- Ge on Si's site near the interface of SiO2 on Si0.75Ge0.25(001) strained to Si, a-SiO₂ side, 1.8 Å from interface 2, site with 4 O nearest neighbors: HSE06 (remark: one site in one model; shallow levels aren't counted) stable charge across the gap of Si0.75Ge0.25 0.00 e
- alpha-Al₂O₃ (#167), (F_O–Zn_Al) defect complex, charge +1, spin 1/2, about C1 symmetry, nucleus: Al with 6 O at 1.83 to 1.99 Å, 1.91 Å from the atom with the most spin: r2SCAN on HSE06 geometries (remark: the isotropic part lacks core polarization) isotropic ²⁷Al hyperfine coupling a -18.0 MHz, axial ²⁷Al hyperfine coupling b (A∥ = a + 2b) 0.63 MHz